compound	space group	functional	bulk elastic modulus [GPa]
Ga$_3$Ge$_2$IrY$_3$	P$\bar{6}$2m	r2SCAN meta-GGA	99
Hf2SiAs3	P-4m2	r2SCAN meta-GGA	124
CuF$_5$Hg	C2/m	r2SCAN meta-GGA	42
elpasolite-type AlF$_6$H$_8$N$_2$Na	-	r2SCAN meta-GGA	46
Ga$_{12}$O$_{19}$Sr magnetoplumbite	-	r2SCAN meta-GGA	197
Heusler DyPd2Sn	-	r2SCAN meta-GGA	121
AlCa$_7$Mo$_8$O$_{32}$	P1	r2SCAN meta-GGA	76
molybdite (MoO$_3$)	-	r2SCAN+U	43
Al$_4$Ca$_{12}$Fe$_3$O$_{48}$Si$_4$YZr$_8$	C2	r2SCAN+U	129
Ta$_{24}$W$_7$Zr	Fm$\bar{3}$m	r2SCAN meta-GGA	218
CoCrO$_4$	Cmcm	r2SCAN+U	79
MgTe	Fm$\bar{3}$m	r2SCAN+rVV10	52